formula	case	method	remark	segregation energy at the AlN fracture surface relative to substitutional solute in bulk CoSi2 (negative if favourable) [eV]
Cu substituting for Co at the coincidence interface of Si-terminated CoSi2(111) with N-terminated wurtzite AlN(000-1)	interfacial solute density of one atom per 1.10 nm², 9:13 surface cells in coincidence at 13.9°, AlN side strained by 0.7% and 0.7%	DFT (r2SCAN)	not checked against measurements; an idealized interface, with no sites tried inside the AlN; the conductor would break within itself first; includes a transfer of charge that parted faces wouldn't have	0.16